Simulation summary

Crystal	Space group	System	Theory	Remark	Result
CaCu₃S₃	R3̄	-	LDA	-	density of states within about 0.4 eV of the Fermi level 0.620 states/eV per atom
NaAgTa2N4	I-4	-	HSE06	doubtful: it includes the strain energy of another functional's geometry	energy of mixing from NaTaN2 and AgTaN2 in the I-42d structure -1.203 meV/atom
W3SiO8	Immm	-	r2SCAN+rVV10	-	density of states within about 0.4 eV of the Fermi level 0.294 states/eV per atom
CaCu2Zn2	I4/mmm	(100) surface, 6.2 Å film	HSEsol	-	density of states within about 0.2 eV of the Fermi level 0.288 states/eV per atom
Pt2AuCu9	P4/mmm	-	r2SCAN+SOC	-	density of states within about 0.4 eV of the Fermi level 0.326 states/eV per atom
Cs₂SrMgBi₂	P4̄m2	Mg-site Li (LiMg), 1 in 4	PBEsol	doubtful: the moment doesn't fit the electron count, so bands are partly filled on this k-mesh	net spin moment of the cell 0.772 μB; largest spin moment on one atom 0.078 μB
Hf6In5Sb	Cmmm	-	PET-OMat-S (machine-learned potential)	-	volume 22 Å³ per atom
KCeSiS₄	P2₁/m	-	HISS	-	calculated gap between filled and empty levels 3.930 eV; largest spin moment on one atom 0.985 μB
Nb₃Mo₃SnGe	R3	Sn-site In (InSn), 1 in 4	HSE12	-	density of states within about 0.4 eV of the Fermi level 0.286 states/eV per atom
MgMoPd₆	P4/mmm	neutral Mo antisite on the Pd site (MoPd) (next to 2 Mg, 2 Mo and 8 Pd), 32-atom cell, from the pure elements	PET-OMat-S (machine-learned potential)	-	defect formation energy 0.6 eV
TaNb3AsP3	Cm	Ge substituting for P (site 5 of 6), 1 in 12	PBEsol	doubtful: it relaxed to a cell whose proportions differ from the given one's by over 8%	density of states within about 0.4 eV of the Fermi level 0.339 states/eV per atom
MnCu₂Ga	P4/mmm	Ga-site Pb (PbGa), 1 in 8	r2SCAN+rVV10	-	density of states within about 0.4 eV of the Fermi level 0.366 states/eV per atom; spin polarisation near the Fermi level -4.57 %; net spin moment of the cell 0.130 μB; largest spin moment on one atom 3.681 μB
Ni₃Sb	Pm3̄m	-	LDA	-	density of states within about 0.4 eV of the Fermi level 0.780 states/eV per atom
InAlGa₂P₃Sb	Pm	-	r2SCAN	-	mean distance from Ga to its 4 nearest neighbours 2.468 Å; mean distance from Al to its 4 nearest neighbours 2.451 Å
La₂NiTiO₆	R3̄	-	r2SCAN	not the ground state	net moment 0.2 μB per atom
Rh2AuIn	P4/mmm	-	PET-OMAD-S (machine-learned potential)	-	bulk modulus 187 GPa
TiNb2Si2	P4/mbm	(101) surface, 9.2 Å film	r2SCAN+SOC	-	calculated band gap 0.0 eV
Sr2PdZnAl6	R-3	Si substituting for Al, 1 in 24	AM05	-	density of states within about 0.4 eV of the Fermi level 0.312 states/eV per atom
Ca2Pd3AgSb4	C222	Co substituting for Pd (5-fold site), 1 in 9	HSE06	-	substitution energy 1.6 eV
Li₂IrCl₆	R3̄	-	r2SCAN+D3(BJ)	-	density of states within about 0.4 eV of the Fermi level 0.487 states/eV per atom; spin polarisation near the Fermi level -50.27 %; largest spin moment on one atom 0.606 μB
La₄Ni₃Sb₈	Fmm2	Sb-site Ga (GaSb) (site 3 of 3), 1 in 16	r2SCAN+SOC	-	density of states within about 0.4 eV of the Fermi level 0.519 states/eV per atom
Y6In2C	Fm-3m	-	r2SCAN	-	calculated band gap 0.0 eV
Rb₂AgBiCl₆	I4/m	(100) surface plane, 14.6 Å film	HISS	-	electron affinity 3.4 eV
stannite-type Cu₂HgSnSe₄	-	Sn-site Pt (PtSn), 1 in 4	HSE06	doubtful: it includes the strain energy of another functional's geometry	substitution energy 2.3 eV